Simulation summary

compound	space group	case	functional	remark	result
cubic GaVO4	#216	-	LDA+U	-	lowest zone-centre optic mode frequency (negative when imaginary) -59.07 cm^-1
hexagonal ZrS2	#186	-4.5% biaxial strain in (0001), no Poisson relaxation	rev-vdW-DF2	-	lowest zone-centre optic mode frequency (negative when imaginary) 27.14 cm^-1
orthorhombic Sr2Al3	#43	-	PET-OMAD-S (machine-learned potential)	-	lowest zone-centre optic mode frequency (negative when imaginary) 67.46 cm^-1
tetragonal InAl5	#123	-	HSE06	-	lowest zone-centre optic mode frequency (negative when imaginary) 19.95 cm^-1
hexagonal BaLaZn4	#191	-	HSE06	-	lowest zone-centre optic mode frequency (negative when imaginary) 41.16 cm^-1
cubic HfCo2Ga	#225	-	SOGGA	-	lowest zone-centre optic mode frequency (negative when imaginary) 195.9 cm^-1
trigonal Cd2MgS2Te	#156	-	PET-OMat-S (machine-learned potential)	-	lowest zone-centre optic mode frequency (negative when imaginary) 33.74 cm^-1
Ca3CoC4	C2/m	-	HSE06	-	lowest zone-centre optic mode frequency (negative when imaginary) 91.13 cm^-1
cubic Ba2FeInO6	#225	-	PBEsol	not the ground state	lowest zone-centre optic mode frequency (negative when imaginary) 90.14 cm^-1
cubic TiPdCuIn	#216	-	PBEsol	-	lowest zone-centre optic mode frequency (negative when imaginary) 115.4 cm^-1; electron-phonon interaction constant lambda 0.436; 300 K electron mean free path 3.417 nm
tetragonal CaNiZnAl2	#107	-	r²SCAN	-	lowest zone-centre optic mode frequency (negative when imaginary) 129.5 cm^-1
orthorhombic Co2Al2PbSi	#74	-	MACE-MPA-0 (machine-learned potential)	-	lowest zone-centre optic mode frequency (negative when imaginary) 67.79 cm^-1